First-principles data

Mg4Pt2Ag intermetallic (space group R-3m, no. 166) by r²SCAN => average volume per atom 18 Å³/atom
strontium vanadium oxide SrV2O6 (space group C2/m, no. 12) by GGA-PBEsol (remark: doubtful: two programs disagree under PBEsol) => ν (Hill average) 0.255, isotropic aggregate VP 5.860 km/s
magnesium silver titanium selenide MgAg2TiSe4 (space group I-4, no. 82), (100) facet, thickness t = 11.8 Å by HISS => calculated lowest direct bandgap 2.589 eV
tantalum vanadium oxide Ta2VO6 (space group P42/mnm, no. 136), substitutional F impurity at the O site (F_O) (site 2 of 2), substitution level 1/24 by r²SCAN+D3(BJ) (remark: not the ground state) => net spin magnetic moment per cell 11 μ_B, maximum site-projected spin moment 2.223 μ_B
indium rhodium fluoride InRhF6 (space group C2/m, no. 12), nanosheet, thickness 1 layer by r²SCAN+D3(BJ) => cleavage energy Ecl 0.3 J/m^2
CuAg2PTe4 (space group I-4, no. 82), neutral missing Ag atom (V_Ag) (site 2 of 2), 32-atom supercell by r²SCAN => mean outward NN displacement Δr around the defect -0.169 Å, largest displacement magnitude among host-lattice atoms 0.197 Å
gallium aluminum selenide GaAlSe3, neutral Al-on-Ga antisite (Al_Ga) in a sheet, 30-atom cell, chemical potentials of the pure elements by PET-OMat-S (machine-learned potential) => formation enthalpy -0.7 eV
zirconium tin platinum selenide Zr2SnPtSe8 (space group P3m1, no. 156) by rVV10 => average DOS within approximately ±0.4 eV of the Fermi level 0.184 states/eV per atom
ordered InP0.125As0.75Sb0.125 (space group Fmm2, no. 42), neutral missing In atom (V_In) (next to 3 As and 1 Sb), 32-atom supercell by GGA-PBEsol => calculated HOMO-LUMO gap 0.000 eV
WMo6 intermetallic (space group I4/mmm, no. 139) by PET-MAD-S 1.6 (machine-learned potential) => bulk modulus B0 186 GPa
lanthanum bismuth oxide LaBiO4 (space group C2/c, no. 15), (001) facet, thickness t = 4.1 Å by r²SCAN+D3(BJ)-ATM => surface energy σ 0.8 J/m^2
ordered Sc2Te2.5Se0.5 (space group C2, no. 5) by r²SCAN (remark: doubtful) => electron effective mass m* 0.87 m_0
Co2PdNi2 (space group R-3m) by GGA-PBEsol => lowest optical phonon frequency at Γ (imaginary shown as negative) 75.47 1/cm
Sc2CuAl intermetallic (space group P4/mmm, no. 123) by LDA => c33 124.1 GPa, c44 75.93 GPa, ν (Hill average) 0.280
Mo4Cr3 intermetallic (space group Cmmm, no. 65), substitutional W impurity at the Mo site (W_Mo) (14-fold site), substitution level 1/16 by r²SCAN+SOC => average DOS within approximately ±0.4 eV of the Fermi level 0.883 states/eV per atom
sodium yttrium oxide NaYO2 (space group C2/c, no. 15), neutral interstitial H (H_i), 32-atom supercell by GGA-PBEsol => net spin magnetic moment per cell 1 μ_B, maximum site-projected spin moment 0.084 μ_B
Co3Ni2Cu5 (space group P3m1), Fe substituting for Cu (site 1 of 5), 20% Fe by OFR2 => average DOS within approximately ±0.4 eV of the Fermi level 0.806 states/eV per atom, spin polarization P close to the Fermi level -55.32 %, net spin magnetic moment per cell 8.552 μ_B, maximum site-projected spin moment 2.454 μ_B
ZrHf2SiC4 (space group P3m1, no. 156), neutral Hf-on-Zr antisite (Hf_Zr), 32-atom cell, chemical potentials of the pure elements by r²SCAN+D3(BJ)+SOC => formation enthalpy -0.2 eV
Ta2RuAl3 (space group P63/mmc), (10-10) surface, 4.4 Å film by GGA-PBEsol => work function φ 4.0 eV
Ge2Bi2Se5 (space group P-3m1, no. 164) by r²SCAN+rVV10 => ΔEf -0.3 eV per atom
UNi2Sn intermetallic (space group Fm-3m, no. 225), (110) facet, thickness t = 6.8 Å by GGA-PBEsol => mean nearest-neighbour (NN) spacing 2.626 Å, extent of the slab's atomic coordinates along the surface normal 4.632 Å, shortest interatomic distance d_min 2.515 Å
monazite-type CaSO4, substitutional Te impurity at the S site (Te_S), substitution level 1/4 by HSE => calculated largest energy gap near the Fermi level 5.050 eV, calculated HOMO-LUMO gap 5.050 eV
YFeIn5 intermetallic (space group P4/mmm, no. 123), neutral interstitial B (B_i), 28-atom supercell by HSE => average DOS within approximately ±0.4 eV of the Fermi level 0.307 states/eV per atom, net spin magnetic moment per cell 0.024 μ_B, maximum site-projected spin moment 2.961 μ_B
Sn2Na3F6Cl (space group R-3c, no. 167) by GGA-PBEsol => ΔEf -2.4 eV per atom